First-principles data

| Compound | Symmetry | Functional | 5 nm particle formation energy from slabs optimized with a machine learning potential rather than DFT [eV per atom] |
|---|---|---|---|
| Cs4MgIn2As4 | Pccm | r2SCAN, with faces that a learned potential relaxed and DFT didn't | -0.585 |
| monoclinic Bi$_{3}$Hf$_{3}$KSn$_{2}$Ti$_{6}$ | No. 12 | r2SCAN, with faces that a learned potential relaxed and DFT didn't | -0.202 |
| trigonal Bi$_{2}$Mg$_{4}$O$_{9}$ | No. 165 | PBEsol, with faces that a learned potential relaxed and DFT didn't | -1.780 |
| tetragonal AgSe$_{2}$Ta$_{4}$ | No. 139 | r2SCAN, with faces that a learned potential relaxed and DFT didn't | -0.136 |